Relaxed structures from a DFT study of interstitial H at the Ga core of the 30° Shockley partial in GaP (F-43m)

They can include metastable forms and reference structures, such as a clean host or a free molecule. Learned potentials proposed many of the starting structures, and made any amorphous part.

The defect in the dipole's cell (Ga288HP288, charge -3), relaxed in r2SCAN:
577
Lattice="20.6184 -18.908 0.9328 19.5518 18.908 -0.8187 0 0 15.4207" pbc="T T T"
P 12.012 9.033 -0.348
Ga 27.625 9.835 -0.272
P 16.532 5.89 -0.181
Ga 25.445 6.672 -0.196
P 18.738 9.031 -0.158
P 25.414 9.028 -0.199
Ga 14.253 9.829 -0.224
Ga 20.965 9.816 -0.15
P 14.272 12.19 -0.189
Ga 23.293 3.528 -0.095
P 23.227 5.887 -0.147
Ga 18.761 6.673 -0.147
P 20.969 12.175 -0.114
Ga 16.511 12.973 -0.128
Ga 23.192 12.963 -0.138
P 23.216 15.32 -0.063
Ga 14.614 0.378 0.032
P 16.571 15.331 -0.031
Ga 18.805 16.125 -0.011
P 12.457 -0.451 0.076
Ga 25.822 -2.756 0.221
Ga 12.493 -2.81 0.262
Ga 32.349 -2.404 0.308
Ga 10.324 -6.062 0.45
P 30.284 -3.569 0.394
Ga 30.378 -5.912 0.503
P 10.348 -3.754 0.454
P 8.072 -6.735 0.577
Ga 5.877 -2.783 0.703
P 5.919 -0.415 0.881
Ga 3.765 0.408 0.95
P 39.593 -0.413 1.07
Ga 37.4 0.388 1.131
P 4.057 2.763 1.167
Ga 6.341 3.508 1.246
P 32.918 -0.304 1.3
P 6.386 5.882 1.328
Ga 33.168 3.601 1.453
P 33.201 5.953 1.491
Ga 8.642 6.647 1.495
P 9.217 -0.622 1.627
P 10.987 2.679 1.614
P 30.949 2.902 1.617
Ga 28.761 6.727 1.611
P 28.746 9.071 1.633
Ga 10.898 9.855 1.559
Ga 13.211 3.515 1.722
P 13.162 5.881 1.651
P 26.562 5.896 1.723
Ga 15.397 6.674 1.732
P 15.383 9.036 1.713
Ga 24.304 9.817 1.738
P 17.731 2.745 1.83
P 24.41 2.742 1.837
Ga 19.951 3.53 1.843
Ga 26.622 3.533 1.774
P 19.888 5.888 1.788
Ga 22.111 6.672 1.781
P 22.082 9.03 1.773
Ga 17.617 9.823 1.767
P 17.629 12.182 1.801
P 24.301 12.171 1.77
Ga 19.859 12.968 1.823
P 28.916 -0.404 1.876
Ga 24.542 0.382 1.936
P 19.907 15.327 1.902
Ga 22.132 16.129 1.887
P 15.692 -0.408 1.993
P 22.328 -0.406 1.976
Ga 11.321 0.344 1.955
Ga 17.884 0.388 1.969
P 17.997 -16.144 2.128
Ga 20.22 -15.348 2.098
P 20.232 -3.546 2.108
Ga 15.787 -2.765 2.117
Ga 22.454 -2.764 2.108
P 20.29 -12.984 2.169
Ga 15.863 -12.181 2.227
Ga 22.522 -12.201 2.181
P 22.544 -9.837 2.204
Ga 18.087 -9.045 2.206
P 18.066 -6.687 2.19
P 24.77 -6.697 2.22
Ga 13.622 -5.929 2.25
Ga 20.288 -5.905 2.172
P 13.592 -3.575 2.196
P 26.949 -3.542 2.201
Ga 30.968 0.641 2.237
P 15.867 -9.825 2.251
Ga 24.782 -9.061 2.251
Ga 27.008 -5.906 2.287
Ga 9.213 -2.901 2.324
Ga 29.187 -2.734 2.258
P 29.28 -9.877 2.387
Ga 11.431 -9.1 2.361
P 11.428 -6.767 2.374
P 31.548 -6.681 2.449
Ga 6.966 -5.945 2.523
Ga 33.789 -5.82 2.65
P 6.979 -3.599 2.583
P 33.78 -3.476 2.589
Ga 7.234 0.329 2.748
Ga 36.03 -2.806 2.838
P 2.678 -0.41 2.854
Ga 0.497 0.398 2.912
P 36.343 -0.436 3.054
Ga 34.171 0.381 3.177
P 7.513 2.68 3.16
P 34.256 2.772 3.346
P 9.778 5.826 3.45
Ga 32.096 6.737 3.437
Ga 9.794 3.428 3.482
P 29.857 6.029 3.547
P 12.019 9.036 3.51
Ga 29.888 3.705 3.555
Ga 12.014 6.658 3.555
Ga 14.257 9.838 3.627
Ga 27.633 9.841 3.578
P 14.274 12.202 3.645
P 14.366 2.739 3.69
P 27.732 2.753 3.696
Ga 16.59 3.53 3.738
P 16.534 5.891 3.675
P 23.231 5.889 3.707
Ga 18.763 6.674 3.708
Ga 25.449 6.682 3.656
P 18.742 9.033 3.696
P 25.419 9.038 3.655
Ga 20.97 9.82 3.704
P 20.978 12.179 3.737
Ga 16.515 12.976 3.736
Ga 23.203 12.972 3.712
Ga 27.821 0.364 3.815
P 21.075 2.742 3.783
Ga 23.29 3.528 3.758
P 16.576 15.335 3.818
P 23.244 15.33 3.78
Ga 18.813 16.127 3.85
P 12.352 -0.421 3.944
P 18.991 -0.4 3.915
P 25.617 -0.407 3.9
Ga 14.539 0.382 3.886
Ga 21.202 0.384 3.891
P 21.324 -16.141 4.015
Ga 23.569 -15.348 4.031
Ga 19.105 -2.758 4.025
Ga 16.906 -15.341 4.076
P 16.965 -12.978 4.14
P 23.639 -12.984 4.108
Ga 19.186 -12.195 4.106
P 19.2 -9.833 4.131
Ga 21.427 -9.051 4.13
P 21.409 -6.691 4.109
Ga 16.946 -5.901 4.118
Ga 23.64 -5.911 4.133
P 23.579 -3.552 4.061
P 16.893 -3.544 4.059
Ga 12.454 -2.779 4.103
Ga 25.807 -2.761 4.093
Ga 25.89 -12.218 4.177
P 25.916 -9.845 4.188
Ga 14.754 -9.041 4.189
P 14.731 -6.689 4.18
P 28.17 -6.675 4.237
P 30.45 -3.451 4.233
P 12.539 -9.827 4.286
Ga 28.161 -9.054 4.287
Ga 10.3 -5.953 4.286
Ga 30.415 -5.836 4.323
P 10.278 -3.617 4.276
P 8.076 -6.722 4.427
Ga 5.912 -2.761 4.549
Ga 32.786 -2.757 4.586
P 6.03 -0.399 4.675
Ga 31.019 0.626 4.718
Ga 3.848 0.391 4.754
P 39.59 -0.411 4.955
Ga 37.388 0.387 5.013
P 4.078 2.755 5.008
P 33.057 -0.426 5.087
Ga 6.362 3.492 5.082
P 6.397 5.875 5.17
Ga 33.187 3.619 5.286
P 33.207 5.965 5.341
Ga 8.648 6.649 5.342
P 30.991 2.874 5.43
Ga 10.896 9.859 5.408
P 9.086 -0.549 5.549
P 10.979 2.687 5.481
P 13.163 5.884 5.509
Ga 28.755 6.753 5.496
P 28.74 9.096 5.503
Ga 13.199 3.516 5.583
Ga 26.612 3.543 5.611
P 19.887 5.887 5.643
P 26.558 5.907 5.579
Ga 15.397 6.674 5.587
Ga 22.111 6.672 5.635
P 15.388 9.037 5.563
P 22.083 9.03 5.628
Ga 17.623 9.82 5.621
Ga 24.305 9.82 5.593
P 24.301 12.174 5.625
P 29.072 -0.345 5.725
P 17.724 2.745 5.688
P 24.402 2.747 5.693
Ga 19.947 3.527 5.699
P 17.643 12.179 5.654
Ga 19.874 12.97 5.676
Ga 22.166 16.133 5.736
P 22.307 -0.407 5.838
Ga 11.168 0.335 5.849
Ga 17.847 0.388 5.822
Ga 24.511 0.386 5.81
P 19.934 15.33 5.753
P 15.636 -0.398 5.851
P 18 -16.146 5.986
Ga 20.225 -15.35 5.956
P 20.294 -12.985 6.025
Ga 22.527 -12.198 6.037
P 18.064 -6.685 6.045
Ga 20.286 -5.904 6.029
P 20.226 -3.546 5.965
P 26.998 -3.521 6.044
Ga 15.756 -2.755 5.973
Ga 22.447 -2.764 5.968
Ga 15.869 -12.175 6.08
P 15.869 -9.82 6.106
P 22.552 -9.834 6.059
Ga 24.791 -9.051 6.102
Ga 18.088 -9.042 6.062
P 24.786 -6.685 6.072
Ga 13.601 -5.9 6.107
Ga 27.028 -5.888 6.137
P 13.551 -3.545 6.051
Ga 29.247 -2.685 6.078
P 29.282 -9.873 6.239
Ga 11.411 -9.037 6.219
P 11.388 -6.686 6.23
Ga 9.166 -2.756 6.208
P 31.533 -6.668 6.295
Ga 6.964 -5.937 6.374
P 6.978 -3.599 6.437
Ga 33.788 -5.904 6.506
P 33.826 -3.542 6.585
Ga 7.264 0.359 6.637
Ga 36.088 -2.774 6.689
P 2.767 -0.406 6.693
Ga 0.571 0.394 6.756
P 36.265 -0.406 6.931
Ga 34.052 0.413 7.048
P 7.491 2.714 7.031
P 34.237 2.783 7.195
Ga 9.772 3.447 7.331
P 9.774 5.841 7.306
Ga 32.088 6.736 7.282
Ga 29.897 3.596 7.384
P 29.872 5.956 7.388
Ga 12.011 6.661 7.41
P 12.018 9.042 7.363
Ga 27.627 9.865 7.44
P 14.354 2.739 7.549
P 27.713 2.77 7.541
P 16.531 5.889 7.531
Ga 25.445 6.683 7.514
P 25.418 9.043 7.512
Ga 14.262 9.823 7.481
P 14.287 12.186 7.505
Ga 27.887 0.413 7.616
P 21.073 2.743 7.639
Ga 16.581 3.527 7.596
Ga 23.29 3.532 7.616
P 23.227 5.892 7.564
Ga 18.761 6.672 7.565
P 18.743 9.033 7.553
Ga 20.971 9.821 7.561
P 20.982 12.181 7.596
Ga 16.529 12.969 7.583
Ga 23.208 12.975 7.571
P 23.253 15.334 7.645
P 25.669 -0.396 7.725
Ga 21.184 0.384 7.747
P 16.595 15.329 7.667
Ga 18.836 16.126 7.695
P 12.281 -0.41 7.828
P 18.974 -0.402 7.761
Ga 14.486 0.383 7.767
P 21.344 -16.143 7.865
Ga 23.588 -15.354 7.875
Ga 16.904 -15.349 7.931
P 16.878 -3.544 7.906
P 23.598 -3.546 7.907
Ga 19.091 -2.759 7.876
Ga 25.832 -2.751 7.934
P 16.963 -12.983 7.993
P 23.648 -12.988 7.959
Ga 19.186 -12.198 7.96
Ga 25.897 -12.217 8.019
P 19.203 -9.835 7.983
P 25.919 -9.844 8.038
Ga 21.431 -9.051 7.983
Ga 14.746 -9.04 8.039
P 14.72 -6.685 8.027
P 21.416 -6.689 7.96
Ga 16.937 -5.901 7.968
Ga 23.649 -5.907 7.983
Ga 12.42 -2.759 7.979
P 12.527 -9.82 8.125
Ga 28.164 -9.053 8.141
P 28.171 -6.673 8.093
P 30.427 -3.451 8.096
Ga 10.268 -5.877 8.171
Ga 30.414 -5.838 8.187
P 10.219 -3.524 8.175
P 8.064 -6.7 8.291
Ga 5.929 -2.776 8.408
Ga 32.704 -2.703 8.507
P 6.101 -0.413 8.549
Ga 3.903 0.393 8.629
P 39.631 -0.413 8.78
Ga 37.434 0.391 8.833
P 32.874 -0.358 8.94
P 4.081 2.761 8.867
Ga 6.346 3.533 8.937
P 6.391 5.902 9.028
Ga 33.167 3.604 9.151
P 33.2 5.955 9.186
Ga 8.646 6.656 9.201
P 10.951 2.683 9.331
P 30.955 2.886 9.319
Ga 28.76 6.739 9.322
P 28.742 9.085 9.343
Ga 10.896 9.858 9.265
Ga 13.183 3.502 9.441
P 13.155 5.875 9.366
P 26.561 5.903 9.432
Ga 15.391 6.667 9.443
P 15.385 9.031 9.422
P 17.722 2.744 9.543
P 24.408 2.745 9.546
Ga 26.62 3.538 9.485
P 19.885 5.887 9.5
Ga 22.109 6.673 9.492
P 22.083 9.031 9.485
Ga 17.619 9.819 9.478
Ga 24.304 9.821 9.451
P 17.637 12.182 9.515
P 24.302 12.176 9.487
Ga 19.871 12.971 9.533
P 28.891 -0.396 9.591
Ga 24.538 0.385 9.642
Ga 19.944 3.527 9.555
P 19.928 15.332 9.614
Ga 22.161 16.134 9.596
P 15.641 -0.402 9.7
P 22.325 -0.406 9.675
Ga 11.108 0.335 9.749
Ga 17.847 0.386 9.673
P 18.012 -16.145 9.834
Ga 20.237 -15.351 9.803
P 20.228 -3.547 9.808
Ga 15.752 -2.758 9.826
Ga 22.451 -2.764 9.81
P 20.299 -12.987 9.877
Ga 15.864 -12.182 9.932
Ga 22.532 -12.202 9.888
P 22.551 -9.838 9.912
Ga 18.087 -9.045 9.911
P 18.065 -6.687 9.891
P 24.779 -6.694 9.926
Ga 20.287 -5.905 9.877
P 13.547 -3.55 9.904
P 26.975 -3.539 9.903
P 15.867 -9.826 9.952
Ga 24.789 -9.059 9.955
Ga 13.6 -5.902 9.959
Ga 27.018 -5.901 9.995
Ga 29.215 -2.716 9.957
Ga 30.947 0.624 9.952
P 29.281 -9.868 10.097
Ga 11.409 -9.039 10.062
P 11.386 -6.688 10.074
P 31.534 -6.67 10.153
Ga 6.966 -5.933 10.245
Ga 9.172 -2.752 10.191
P 6.98 -3.593 10.317
Ga 33.789 -5.911 10.355
P 33.84 -3.552 10.409
Ga 36.103 -2.781 10.533
P 2.766 -0.403 10.549
Ga 7.199 0.376 10.52
Ga 0.558 0.393 10.614
P 36.339 -0.421 10.739
P 9.263 -0.533 10.821
Ga 34.15 0.367 10.84
P 7.455 2.731 10.878
P 34.255 2.76 11.031
Ga 32.094 6.733 11.127
Ga 9.745 3.431 11.182
P 9.766 5.829 11.165
P 29.858 6.018 11.249
P 12.013 9.033 11.218
Ga 29.89 3.691 11.26
Ga 12.004 6.652 11.266
Ga 14.255 9.822 11.336
Ga 27.632 9.837 11.294
P 14.357 2.723 11.403
P 27.729 2.75 11.404
P 16.528 5.886 11.387
P 23.23 5.887 11.418
Ga 18.758 6.67 11.42
Ga 25.448 6.68 11.367
P 18.739 9.03 11.408
P 25.417 9.036 11.367
Ga 20.967 9.819 11.416
P 14.273 12.186 11.366
Ga 16.514 12.972 11.444
Ga 23.201 12.971 11.429
Ga 27.808 0.362 11.54
P 21.076 2.741 11.49
Ga 16.579 3.525 11.451
Ga 23.29 3.527 11.468
P 20.977 12.178 11.452
P 16.57 15.334 11.537
P 23.241 15.331 11.507
P 18.998 -0.403 11.602
P 25.607 -0.411 11.605
Ga 14.536 0.364 11.639
Ga 21.206 0.382 11.59
Ga 18.813 16.128 11.554
P 21.337 -16.144 11.723
Ga 23.581 -15.355 11.733
P 16.893 -3.549 11.75
Ga 19.104 -2.76 11.724
P 12.346 -0.421 11.705
Ga 16.907 -15.349 11.777
P 16.964 -12.983 11.843
P 23.644 -12.989 11.816
Ga 19.186 -12.199 11.811
P 19.199 -9.836 11.835
Ga 21.427 -9.054 11.835
P 21.409 -6.694 11.813
Ga 16.946 -5.905 11.817
Ga 23.64 -5.915 11.838
P 23.577 -3.556 11.758
Ga 12.445 -2.772 11.849
Ga 25.804 -2.765 11.791
Ga 25.89 -12.211 11.881
P 25.916 -9.84 11.898
Ga 14.754 -9.046 11.888
P 14.732 -6.694 11.871
P 28.171 -6.672 11.949
P 12.538 -9.832 11.961
Ga 28.162 -9.052 12
Ga 30.416 -5.832 12.046
P 30.444 -3.445 11.956
P 8.073 -6.727 12.148
Ga 10.298 -5.955 12.052
P 10.268 -3.623 12.078
Ga 5.912 -2.771 12.272
Ga 32.754 -2.731 12.352
P 6.038 -0.404 12.434
Ga 31.017 0.603 12.431
Ga 3.854 0.395 12.514
P 39.589 -0.409 12.637
Ga 37.381 0.388 12.715
P 4.065 2.761 12.731
P 33.075 -0.408 12.773
Ga 6.332 3.532 12.795
P 6.383 5.898 12.889
Ga 33.186 3.607 12.98
P 33.206 5.956 13.033
P 30.991 2.857 13.134
Ga 8.64 6.65 13.056
Ga 10.891 9.851 13.119
P 10.932 2.648 13.188
P 13.146 5.858 13.22
Ga 28.756 6.735 13.202
P 28.744 9.075 13.209
Ga 13.178 3.48 13.291
Ga 26.612 3.537 13.322
P 26.557 5.899 13.289
Ga 15.384 6.661 13.298
Ga 22.111 6.669 13.345
P 15.376 9.028 13.279
P 22.079 9.026 13.339
Ga 17.613 9.814 13.332
Ga 24.301 9.81 13.305
P 24.293 12.163 13.342
P 29.067 -0.366 13.432
P 17.734 2.743 13.394
P 24.403 2.742 13.402
Ga 19.952 3.528 13.408
P 19.888 5.887 13.353
P 17.631 12.174 13.366
Ga 19.862 12.967 13.386
Ga 22.137 16.13 13.45
P 15.715 -0.413 13.546
P 22.308 -0.41 13.542
Ga 17.9 0.387 13.524
Ga 24.512 0.38 13.521
P 19.91 15.327 13.467
Ga 11.146 0.307 13.632
P 17.996 -16.145 13.693
Ga 20.223 -15.352 13.661
P 20.291 -12.987 13.733
Ga 22.525 -12.203 13.743
P 18.065 -6.688 13.748
Ga 20.287 -5.907 13.734
P 13.591 -3.579 13.749
P 20.228 -3.549 13.666
P 26.965 -3.532 13.741
Ga 15.787 -2.77 13.679
Ga 22.45 -2.767 13.67
Ga 15.868 -12.182 13.784
P 15.868 -9.826 13.807
P 22.546 -9.838 13.767
Ga 24.784 -9.06 13.814
Ga 18.088 -9.046 13.767
P 24.776 -6.694 13.782
Ga 13.625 -5.931 13.812
Ga 27.014 -5.898 13.847
Ga 29.214 -2.716 13.814
Ga 11.431 -9.104 13.915
P 11.432 -6.774 13.923
P 29.275 -9.877 13.954
P 31.52 -6.682 14.014
Ga 6.957 -5.962 14.093
Ga 9.179 -2.905 14.066
Ga 33.775 -5.92 14.229
P 6.955 -3.621 14.173
P 33.826 -3.575 14.278
Ga 36.067 -2.77 14.413
P 2.71 -0.407 14.407
Ga 7.066 0.378 14.423
Ga 0.523 0.395 14.463
H 31.695 -1.492 14.553
P 36.25 -0.4 14.635
P 7.455 2.717 14.736
P 9.156 -0.617 14.754
Ga 34.038 0.438 14.778
P 34.236 2.805 14.902
Ga 9.759 3.432 15.045
P 9.764 5.827 15.02
Ga 32.098 6.705 14.991
Ga 29.897 3.588 15.091
P 29.875 5.945 15.095
Ga 12.005 6.653 15.119
Ga 27.895 0.404 15.326
P 14.372 2.729 15.252
P 21.077 2.741 15.348
P 27.714 2.761 15.251
Ga 16.593 3.53 15.301
P 25.671 -0.399 15.437
P 19 -0.404 15.476
Ga 21.202 0.382 15.46
P 21.325 -16.144 15.58
Ga 23.567 -15.352 15.593
Ga 16.903 -15.341 15.641
P 16.902 -3.553 15.616
P 23.588 -3.548 15.619
Ga 19.111 -2.762 15.586
P 16.96 -12.976 15.703
P 23.634 -12.99 15.673
Ga 19.183 -12.195 15.669
Ga 25.881 -12.227 15.744
P 19.199 -9.832 15.693
Ga 14.754 -9.058 15.749
Ga 21.427 -9.051 15.692
P 14.738 -6.704 15.736
P 21.411 -6.689 15.67
Ga 16.95 -5.91 15.679
Ga 23.643 -5.909 15.695
P 12.542 -9.858 15.834
P 25.9 -9.86 15.756
P 28.136 -6.712 15.805
Ga 28.141 -9.079 15.856
